Q: What does phonons alone in PBEsol, with the spins held in order, at 300 K give for orthorhombic Fe2Co3Al (No. 65)?
A: The electronic mean free path ℓ (300 K, phonon scattering only) is 26.9 nm and the resistivity due to electron-phonon scattering at room temperature is 5.48 micro-ohm cm.

Q: What does phonons alone in PBEsol, with the spins held in order, at 300 K give for Fe3Ir5 (Cmmm)?
A: The electronic mean free path ℓ (300 K, phonon scattering only) is 2.3 nm and the resistivity due to electron-phonon scattering at room temperature is 46.46 micro-ohm cm.

Task: estimate the phonons alone in PBEsol, with the spins held in order, at 300 K result for cubic Fe3Ir (No. 225).
Answer: electronic mean free path ℓ (300 K, phonon scattering only) 8.2 nm and resistivity due to electron-phonon scattering at room temperature 18.13 micro-ohm cm

Task: estimate the phonons alone in PBEsol, with the spins held in order, at 300 K result for gamma-Ni.
Answer: electronic mean free path ℓ (300 K, phonon scattering only) 70.7 nm and resistivity due to electron-phonon scattering at room temperature 1.68 micro-ohm cm
As measured, it has a resistivity of 6.84 μΩ cm (300 K, bulk).